Computed values

| compound | symmetry | system | method | remark | computed E_gap [eV] |
|---|---|---|---|---|---|
| CF2OS | P21/c | - | LDA | - | 2.8 |
| Ni4IrPdGe2 | P-4m2 | - | HSE06 | - | 0.0 |
| Ta2NbMo3 | R-3m, no. 166 | on the lattice of Hf2NbMo3 | PBEsol | - | 0.0 |
| AuAlS2 | I-42d, no. 122 | - | revM06 | - | 3.7 |
| HfZrTaS6 | P3m1, no. 156 | at 2 GPa | HSE06+D3(BJ) | - | 0.0 |
| Ba2CuSi2O7 | P-42_1m, no. 113 | at 4 GPa | r2SCAN0 | - | 5.2 |
| LiZnFeO3 | C2, no. 5 | - | r²SCAN | doubtful: two programs disagree under PBEsol | 1.3 |
| WSn2Se6 | P-6m2 | on the lattice of WMo2Se6 | HSEsol | - | 0.0 |
| Y2TaNbSn2 | P-4m2 | +3% shear strain between [110] and [001] | r²SCAN | - | 0.0 |
| Ni4V2Ge5 | Ibam, no. 72 | +1% uniaxial strain along [100] | HSE06 | - | 0.0 |
| Mg3NiO4 | Cmmm | - | N12-SX | - | 4.8 |
| Ca2N2S | C2/c, no. 15 | - | r²SCAN | - | 0.0 |